Simulation summary

## Heusler MnNi2Ge, uniaxial strain ε = -3% along [001]
GGA-PBEsol results
atomic volume: 11.7 A^3/atom